compound  space group  system  experimental value  theory  remark  result
rhombohedral NaLaO2  #166  -  -  SevenNet-0+D3(BJ) (machine-learned potential)  -  lowest optical phonon at the zone centre (negative if imaginary) 109.3 cm⁻¹
tetragonal ordered AlAs0.25Sb0.75  #121  -  -  PET-OMAD-S (machine-learned potential)  -  lowest optical phonon at the zone centre (negative if imaginary) 70.51 cm⁻¹
CuAu-type LiBi  -  -  -  DFT-PBEsol  -  lowest optical phonon at the zone centre (negative if imaginary) 189.2 cm⁻¹
monoclinic HfZrTa2O8  #6  -  -  MACE-MPA-0 (machine-learned potential)  -  lowest optical phonon at the zone centre (negative if imaginary) 67.55 cm⁻¹
rhombohedral Sb2Te3  #166  -  -  PET-MAD-S 1.6+D3(BJ) (machine-learned potential)  -  lowest optical phonon at the zone centre (negative if imaginary) 51.61 cm⁻¹
TiPtNi2Si4  Pm  -  -  PET-OMat-S (machine-learned potential)  doubtful: it relaxed to a cell whose proportions differ from the given one's by over 8%  lowest optical phonon at the zone centre (negative if imaginary) 107.8 cm⁻¹
monoclinic Be5CdO6  #8  -  -  MACE-MPA-0 (machine-learned potential)  -  lowest optical phonon at the zone centre (negative if imaginary) 94.54 cm⁻¹
In2ScBN4  Cm  -  -  DFT-PBEsol  -  lowest optical phonon at the zone centre (negative if imaginary) -490.8 cm⁻¹
Si2N2O  Cmc21  -1% uniaxial strain along [100]  -  PET-OMat-S (machine-learned potential)  -  lowest optical phonon at the zone centre (negative if imaginary) 173.7 cm⁻¹
rhombohedral ordered BaS0.5Te0.5  #166  biaxially strained by +1.5% in the (0001) plane, cell otherwise fixed  -  DFT-PBEsol  -  lowest optical phonon at the zone centre (negative if imaginary) 67.99 cm⁻¹
tetragonal ordered CdTe0.5Se0.5  #115  biaxially strained by -3% in the (001) plane  -  bond-order (force field)  -  lowest optical phonon at the zone centre (negative if imaginary) 77.13 cm⁻¹
rock-salt GeC  Fm-3m  +3% biaxial strain in the (001) plane, other dimensions held  -  DFT (LDA)  -  lowest optical phonon at the zone centre (negative if imaginary) -158.8 cm⁻¹
tetragonal IrCo2NiGe2  #115  -  -  SevenNet-l3i5 (machine-learned potential)  -  lowest optical phonon at the zone centre (negative if imaginary) 85.12 cm⁻¹
orthorhombic Pb2HfTiO6  #25  -  -  DFT-PBE  -  lowest optical phonon at the zone centre (negative if imaginary) -45.35 cm⁻¹
cubic TiNiSi  #216  -  -  MACE-MPA-0 (machine-learned potential)  -  lowest optical phonon at the zone centre (negative if imaginary) 235.9 cm⁻¹
tetragonal CuCoAl2  #123  -  -  DFT-PBE  -  lowest optical phonon at the zone centre (negative if imaginary) 149.5 cm⁻¹
hcp Pd  #194  -  -  DFT-PBE  -  lowest optical phonon at the zone centre (negative if imaginary) 70.76 cm⁻¹
quaternary Heusler MnFeCoSi  -  -  -  MACE-MPA-0 (machine-learned potential)  -  lowest optical phonon at the zone centre (negative if imaginary) 200.4 cm⁻¹
Nb2Ge  P-3m1  -  -  PET-OMat-S (machine-learned potential)  -  lowest optical phonon at the zone centre (negative if imaginary) 122.2 cm⁻¹
tetragonal ordered Ga0.5Al0.5Sb  #115  -  -  DFT-PBE  -  lowest optical phonon at the zone centre (negative if imaginary) 58.97 cm⁻¹
In6N5P  P3m1  -  -  PET-MAD-S 1.6 (machine-learned potential)  -  lowest optical phonon at the zone centre (negative if imaginary) 37.60 cm⁻¹
tetragonal Ir3Ni2Si10  #139  -  -  PET-OMat-S (machine-learned potential)  -  lowest optical phonon at the zone centre (negative if imaginary) 57.65 cm⁻¹
trigonal Li3LaBi2  #164  biaxially strained by -1% in the (0001) plane  -  r2SCAN+D3(BJ)-ATM  -  lowest optical phonon at the zone centre (negative if imaginary) 65.70 cm⁻¹
NaScF4  R-3m  -  NaScF4 (hexagonal): refractive index = 1.431 (at 589 nm, in the basal plane)  DFT-PBE  -  lowest optical phonon at the zone centre (negative if imaginary) 112.5 cm⁻¹; mean electronic relative permittivity 2.366; long-wavelength refractive index (mean over directions) 1.538; birefringence (extraordinary less ordinary index) -0.004